{"compound": "zinc-blende GaP", "space_group": "F-43m", "system": "interstitial Pt", "method": "DD-RSH-CAM", "remark": "a lower state may be missing; a further charge may be stable; a charge may not be stable; this method missed its lab check", "most positive stable charge state [e]": 2}
{"compound": "monoclinic ZrO2", "space_group": "P21/c", "system": "C_O–Hf_Zr complex, charge -1, spin 1/2, on the O site with 4 Zr at a mean 2.21 Å, about C1 symmetry, nucleus: O with 4 Zr at 2.13 to 2.32 Å, 2.7 Å from the atom with the most spin", "method": "DD-PBE0 on HSE06 geometries", "remark": "this charge is never the stable one", "isotropic ¹⁷O HFCC [MHz]": -16.6, "anisotropic ¹⁷O hyperfine coupling constant b (A∥ = a + 2b) [MHz]": -5.34, "¹⁷O NQCC [MHz]": -0.81, "atomic spin population (Voronoi partitioning) [electrons]": 0.036}
{"compound": "amorphous In-Ga oxide (In:Ga = 2:1)", "system": "O atom (bonded to 4 In; 3.71 Å from the defect) at interstitial H (charge +1; as a hydroxyl; nearest metals In at 2.3 Å, Ga at 2.4 Å, Ga at 2.7 Å, In at 3.0 Å and In at 3.2 Å)", "method": "r²SCAN", "remark": "not checked against measurements; a learned potential made the glass; without the cell's charged background, about 0.2 eV higher per unit of positive charge; with the core hole its sign may differ", "ΔEB(O 1s, initial state) with respect to the pristine-film O average [eV]": 0.43, "O 1s binding energy shift in the initial-state approximation, relative to the same atom without the defect [eV]": 0.07}
{"compound": "the gas-phase ligand exchange AlH(C2H5)(CH3) + Zn(C2H5)2 → AlH(C2H5)2 + Zn(C2H5)(CH3)", "method": "ωB97M-V//ωB97X-D3(BJ)", "remark": "not checked against measurements", "ΔrH(298 K) [kJ mol⁻¹]": -2.9, "reaction Gibbs energy ΔrG at 100 °C and 1 bar [kJ mol⁻¹]": -0.7, "reaction Gibbs energy ΔrG at 200 °C and 1 bar [kJ mol⁻¹]": -0.1, "reaction Gibbs energy ΔrG at 300 °C and 1 bar [kJ mol⁻¹]": 0.4, "reaction Gibbs energy ΔrG at 400 °C and 1 bar [kJ mol⁻¹]": 1.0}